Calculated properties

PET-OMAD-S (machine-learned potential) run on tellurium (space group Pm-3m) finished: bulk modulus K = 50 GPa [lab value: Te (P3121): bulk modulus 23.3 GPa (298 K)]